Computed values

substrate-free ZrO2 film 6 cation layers thick, cut parallel to the (001) plane of the tetragonal P42/nmc crystal, indexed on a 3.6 × 3.6 × 5.2 Å cell, with 2 × (O added as a peroxide) on each face per 26 Å² cell by HSE06 on r2SCAN+rVV10 geometries (remark: not checked against measurements; the bare film is only metastable) → energy change on O2 uptake by the bare film to form peroxide, per oxygen atom added (negative if favored) 0.570 eV, change in ionization potential relative to the bare film (from the bulk VBM, averaged over both surfaces) 0.27 eV
substrate-free Hf0.5Zr0.5O2 film with a thickness of 8 cation layers, cut parallel to the (011) plane of the polar Pca21 crystal, polar axis c, Hf and Zr in alternate planes, 1×2 cell, with 1 × (F⁻ added on the positive face and O replaced by F on the negative face) per 75 Å² cell by r2SCAN+rVV10 (remark: not checked against measurements; includes the effect of the field from its faces' net charge; the bare film is only metastable) → reaction energy per pair of surface charges added to the bare film, consuming HF and releasing H2O (negative = favorable) -4.558 eV